1. SiHCH2CHCH2(ads) → SiCH2CHCH2(ads) + H(ads) on Si-terminated NiSi2(111): harmonic transition-state theory on RPBE//rev-vdW-DF2 log10 of the forward rate constant in s⁻¹ (200 °C) 5.9, log10 of the forward rate constant in s⁻¹ (300 °C) 7.1, log10 of the forward rate constant in s⁻¹ (400 °C) 8.0, log10 of the backward rate constant in s⁻¹ (300 °C, per site at unit coverages) 8.2
2. gas-phase dissociative electron attachment e⁻ + Ge(vinyl)3 → Ge(vinyl)2 + C2H3⁻: ωB97M-V//ωB97X-D3(BJ) (remark: not checked against measurements) thermochemical threshold energy at 0 K 1.52 eV
3. bare Si(100) in the p(2×2) buckled-dimer reconstruction, O atom (bonded to C and Ti; one of 2 alike) of intact adsorbed Ti(OMe)4, coverage 0.85 × 10¹⁴ cm⁻²: r²SCAN on r²SCAN+rVV10 geometries (remark: less sure, as electrons probably drifted into a level that the hole pulls down) Bader charge of O (with the core hole, counting its charge) -0.69 e, adsorbate's gain of Bader electrons with the core hole (which overstates the charge transfer) 0.42
4. gas-phase ion-pair formation e⁻ + Rh(hfac) → Rh⁺ + hfac⁻ + e⁻, hfac: hexafluoroacetylacetonato: B2GP-PLYP-D3(BJ)//ωB97X-D3(BJ) (remark: not checked against measurements; a ground state's spin is unsure; an atom's spin-orbit lowering may be too small) thermochemical threshold energy at 0 K 7.11 eV
5. reaction Ir(EtCp)(cod)* → Ir(cod)* + (EtCp)* on Ir(111), cod: 1,5-cyclooctadiene: optB88-vdW//rev-vdW-DF2 (remark: the same calculation in rev-vdW-DF2 missed its lab check; the saddle is mainly another motion than the bond's breaking) activation barrier from the adsorbed reactant 0.90 eV, energy of the transition state relative to the gas-phase reactant -0.56 eV
6. N2H4 adsorbed on chlorinated rutile TiO2(110) with 2.6 terminal and 2.6 bridging Cl per nm², molecular adsorption, coverage 0.87 nm⁻²: r²SCAN+rVV10 net Bader charge on the adsorbate 0.17 e, vacuum level shift on adsorption -0.65 eV
7. gaseous tris(dimethylamido)antimony (Sb(NMe2)3), Sb atom (bonded to 3 N), isolated molecule: r²SCAN ΔSCF on r²SCAN+rVV10 geometries (remark: its lab check passed, but lacked some of these elements) core-level Sb 3d5/2 binding-energy shift (relative to Sb bonded to 3 H in gaseous SbH3) -0.85 eV, initial-state part of the Sb 3d5/2 shift (relative to Sb bonded to 3 H in gaseous SbH3) -0.10 eV, final-state (screening) part of the Sb 3d5/2 shift (relative to Sb bonded to 3 H in gaseous SbH3) -0.75 eV
8. ordered Sc0.125Al0.875N (No. 8), Cl dopant on a N site, ordered compound, not a random alloy, Wyckoff site 2a, 4 × Al at d_avg = 1.94 Å: r²SCAN with HSE06 band edges highest stable charge 2 e, lowest stable charge -1 e
9. amorphous In-Zn-O with In:Zn = 2:1, O atom (bonded to 2 In and 1 Zn; 3.57 Å from the defect) at an O vacancy holding one H (charge +1; as H on metal; the missing O was bonded to 4 In; nearest metals In at 2.1 Å, In at 2.2 Å, In at 2.6 Å, In at 3.0 Å and In at 3.5 Å): DFT-r2SCAN (remark: not checked against measurements; a learned potential made the glass; without the cell's charged background, about 0.2 eV higher per unit of positive charge; with the core hole its sign may differ) initial-state O 1s binding-energy shift (relative to its element's mean in the defect-free film) -0.51 eV, initial-state O 1s binding-energy shift (relative to the same atom without the defect) 0.19 eV
10. BI3/Cu(111): r²SCAN+rVV10//rev-vdW-DF2 (remark: the same calculation in rev-vdW-DF2 missed its lab check; some starts fell apart, so it may be short-lived) adsorption energy (negative if bound) -2.50 eV, formation energy (against HI(g), BH3(g) and H2(g)) -4.18 eV
11. the reaction CO* → C* + O* on Mo(110) precovered with 12.5 CO per nm², 1.12 nm² cell: rev-vdW-DF2 (remark: this method missed its lab check on clean surfaces' barriers; the barrier may be too high, as the path starts above the reactants' lowest state) activation barrier from the adsorbed reactant 1.64 eV, reverse activation barrier from the separately adsorbed products 2.39 eV, energy of the transition state relative to the gas-phase reactant 0.50 eV, energy of the transition state less that on the clean surface, both relative to the gas 1.64 eV
12. gaseous MoMeF2, name: difluoro(methyl)molybdenum: ωB97M-V//ωB97X-D3(BJ) (remark: the doublet is spin-contaminated, so the true gap may differ much) electronic energy of the doublet relative to the quartet 0.52 eV
13. CH3N(CH)CH2CH(CH3)O adsorbed on Ni(111): rev-vdW-DF2 C-O bond length within the adsorbate 1.43 Å
14. m-HfO2(001), clean surface, etch step *HfCl + HCl(g) → *HfCl-Cl + H (on 1 O) (HCl splitting its H-Cl bond; once the site has reacted with 1 HCl), surface unit cell of 1.06 nm²: r²SCAN+rVV10 (remark: the surface is metastable, as it has a lower form) zero-point correction to the activation barrier (from the adsorbed state) -0.04 eV, zero-point correction to the transition-state energy (relative to the separated reactants) 0.01 eV, zero-point correction to the adsorption energy before reaction 0.05 eV, zero-point correction to the reaction energy (from the separated reactants to the product) 0.15 eV
15. reaction Ru(chd)(CO)3* → Ru(cyclo[CH2CHCHCHCHCH])(CO)3* + H* on Al-terminated RuAl(100), chd: 1,3-cyclohexadiene: harmonic transition-state theory on RPBE//rev-vdW-DF2 (remark: the barrier may be too low, as DFT didn't follow the whole path) log10 of the backward rate constant in s⁻¹ (300 °C, per site at unit coverages) 4.3, log10 of the reaction probability per collision from the gas (300 °C) -12.9
16. MoS2 monolayer, one impact of a neutral 75 eV Ar atom, incident along the normal, aimed at a point 0.1 Å from the middle of the widest gap between the top atoms, on a line that passes 1.73 Å from S at the top and 1.87 Å from S at the top, slab at 0 K, at the moment of the greatest force on the projectile: PBEsol on r²SCAN geometries (remark: not checked against measurements; one trajectory, not a mean) potential energy (relative to the slab at rest and the projectile far away) 11.90 eV
17. hydroxylated monoclinic ZrO2(-111), with 4.5 bridging OH per nm², reaction O-H* + WF6 → O-WF5* + HF (first ligand exchange), 1.33 nm² surface cell: rev-vdW-DF2//r²SCAN+rVV10 (remark: not checked against measurements; other bonds change too) reaction energy (from the separated reactants to the separated products) -2.05 eV, reaction energy (from the separated reactants to the adsorbed products, before desorption) -2.60 eV, desorption energy of the gaseous product 0.55 eV
18. substitutional F on the O site in amorphous In-Ga-O (In:Ga = 1:1), n-type limit (EF at the CBM), references ½F2 and ½O2: DFT-r2SCAN (remark: a learned potential made the glass; not checked against measurements; some sites trap no further electrons; some of its traps are shallow in r2SCAN, and may ionise in a larger cell) standard deviation over sites of the formation energy (charge -1) 0.56 eV
19. amorphous Si3N4 with 4.3 NH2 and 4.3 NH per nm², reaction [CHO2]* + Hf(NMe2)4 → NMe2* + [CHO2]Hf(NMe2)3 (Hf(NMe2)4 = tetrakis(dimethylamido)hafnium) at a full inhibitor layer of HCOOH (bound by HCOOH + NH2* → CHO2* + NH3; 4.3 per nm²), less one molecule per cell,, 1.16 nm² cell, gas at 10 Pa: transition-state theory on rev-vdW-DF2//r²SCAN+rVV10 (remark: not checked against measurements; an unconfirmed saddle; its edge-sharing tetrahedra may be unusually reactive; one patch of a glass that a learned potential made; the slab has a lower form; with estimated vibrations) log10 of the rate constant of the reaction from the adsorbed state in s⁻¹ (250 °C) 2.4
20. 3C-SiC (No. 216), Na dopant on a Si site, charge q = 0, 2S = 3: DFT-HSE06 (remark: from a small supercell, whose images affect the defect strongly) distance from Na to C (the 4 nearest C) 2.19 Å, stretching force constant between Na and C (the 4 nearest C) 5.6 eV/Å²
21. 4-layer stack of H-MoTe2 in AbA BcB CbC BaB stacking, stacking sequence read from the bottom up, capital letters denote anions: r²SCAN+rVV10 (remark: not checked against measurements) mean electrostatic potential at layer 2's atoms minus layer 1's (from the bottom) -43.2 mV, electron transfer upward from layer 1 to layer 2 1.44 ×10¹² cm⁻², mean electrostatic potential at layer 3's atoms minus layer 2's (from the bottom) -2.5 mV, electron transfer upward from layer 2 to layer 3 0.01 ×10¹² cm⁻², mean electrostatic potential at layer 4's atoms minus layer 3's (from the bottom) -56.2 mV, electron transfer upward from layer 3 to layer 4 1.65 ×10¹² cm⁻²
22. gas-phase dissociation RhMe3 → RhMe2 + CH3: PBE0-D3(BJ)//ωB97X-D3(BJ) (remark: not checked against measurements) bond dissociation energy at 0 K 2.38 eV
23. amorphous In-Ga-O with In:Ga = 3:1, metal with a share of the trapped electrons at an O vacancy (charge 0): LAK on r²SCAN geometries (remark: such values missed their lab check; a learned potential made the glass; some sites may ionize in a larger cell) size of the quadrupole coupling C_Q of ⁷¹Ga (mean over 9 sites where that is Ga) 17.3 MHz, size of the quadrupole coupling C_Q of ⁷¹Ga (lowest of 9 sites where that is Ga) 10.4 MHz, size of the quadrupole coupling C_Q of ⁷¹Ga (highest of 9 sites where that is Ga) 23.2 MHz, scatter (1σ) of the size of the quadrupole coupling C_Q of ⁷¹Ga (over 9 sites where that is Ga) 4.5 MHz
24. gas-phase reaction TeHBr → Te + HBr: CCSD(T)//PBE0-D3(BJ) (remark: not checked against measurements; spin-orbit coupling is treated only roughly) reaction enthalpy at 298 K 107.8 kJ/mol
25. gaseous AlF3(py), py: pyridine: PBE0-D3(BJ) Al-F distance (centre to ligand) 1.657 Å, Al-N distance (centre to ligand) 1.969 Å, intrinsic atomic orbital charge on the central Al 1.62 e, Bader charge on the central Al 2.57 e
26. CuAl2 (No. 140), Zr dopant on an Al site: PBEsol on r²SCAN geometries (remark: not checked against measurements) solution energy (against bulk Zr and bulk Al) -0.54 eV
27. YCBr (C2/m), r2SCAN structure, axes b < a < c: DFT-HSE06 (remark: without dispersion, so weakly bound layers or chains may lie too far apart) product ρλ of resistivity and mean free path (constant mean free path, from the conductivity's mean over directions) 27.6 ×10⁻¹⁶ Ω m²
28. ordinary oxygen site in the vicinity of the interface of amorphous HfO2 on amorphous In2O3, 4.2 Å into the amorphous In2O3 from interface 2, total charge +1, reaction: O-H → H on another O, sought towards the channel's middle: HISS (remark: one path at one site in one model; an end point may not be fully relaxed; may include a change elsewhere in the stack; not checked against measurements) reverse barrier 0.47 eV
29. AuAl (P21/m), interstitial N, cell with β = 92°: DFT-r2SCAN (remark: not checked against measurements) formation energy relative to that of N's most stable site (extreme Au-rich limit, where a native defect costs no energy) 0.75 eV, formation energy relative to that of N's most stable site (extreme Al-rich limit, where a native defect costs no energy) 1.72 eV, formation energy relative to that of N's most stable site (chemical potentials midway between their two extremes) 1.23 eV
30. tetragonal BaTiO3, Co dopant on a Ti site: DFT-r2SCAN (remark: the perfect host is probably unstable at 0 K; this charge state isn't settled) distance from the Co atom to its nearest neighbour, O (charge +1) 1.78 Å, displacement of the Co atom from the lattice site (charge +1) 0.06 Å, distance from the Co atom to its nearest neighbour, O (charge 0) 1.81 Å, displacement of the Co atom from the lattice site (charge 0) 0.10 Å
31. fcc-Cu0.833Zn0.167 random alloy: DFT-r2SCAN mean Bader charge of Cu -0.04 e, mean Bader charge of Zn 0.20 e
32. reaction Al(acac)(CH3)2* → Al(acac)(CH3)* + CH3* on Co(0001), acac: acetylacetonate: harmonic transition-state theory on optB88-vdW//rev-vdW-DF2 (remark: the same calculation in rev-vdW-DF2 missed its lab check on barriers; no saddle, as the path falls straight to the products) log10 of the forward rate constant in s⁻¹ (200 °C) 12.4, log10 of the forward rate constant in s⁻¹ (300 °C) 12.5, log10 of the forward rate constant in s⁻¹ (400 °C) 12.5, log10 of the backward rate constant in s⁻¹ (300 °C, per site at unit coverages) 8.1, log10 of the reaction probability per collision from the gas (300 °C) 0.0